Calculated properties

r²SCAN run on 2H-WSSe, sheet, 3 layers (remark: doubtful) finished: ionization potential (IP) = 3.83 eV
HSE06@PBE run on GaAlN2 (space group P3m1), (11-20) surface, 7.9 Å film finished: ionization potential (IP) = 6.57 eV
DFT-LDA run on BiSb3Se2Te4 (space group Cm), sheet, 1 layer finished: ionization potential (IP) = 5.26 eV
RPBE run on CuPt-ordered In2SbAs (space group R3m), (11-20) surface, 6.8 Å film finished: ionization potential (IP) = 4.57 eV